Simulation summary

compound & symmetry & theory & result \\
\hline
AlBaGeZn$_{2}$ & I4mm & HSE06 & density of states within about 0.2 eV of the Fermi level 0.249 states/eV per atom; shear modulus (Hill average) 41.07 GPa; Young's modulus (Hill average) 97.83 GPa; elastic constant C11 98.22 GPa; elastic constant C12 22.44 GPa; elastic constant C13 34.50 GPa \\
Al$_{2}$NbTi & P4/mmm & HSE06 & density of states within about 0.2 eV of the Fermi level 0.397 states/eV per atom; mean Fermi velocity 6.931 10⁵ m/s \\
InMg$_{2}$ & Immm & r2SCAN & density of states within about 0.2 eV of the Fermi level 0.335 states/eV per atom; mean Fermi velocity 11.03 10⁵ m/s; shear modulus (Hill average) 18.54 GPa; Young's modulus (Hill average) 48.94 GPa; Drude plasma energy (mean over directions) 8.049 eV; resistivity times mean free path, ρλ (mean over directions) 10.71 10⁻¹⁶ Ω m² \\
Al$_{3}$Au$_{2}$ & P-3m1 & PBEsol & density of states within about 0.2 eV of the Fermi level 0.283 states/eV per atom; elastic constant C11 167.2 GPa; elastic constant C12 113.0 GPa; elastic constant C13 76.31 GPa; elastic constant C33 128.8 GPa; elastic constant C44 15.75 GPa \\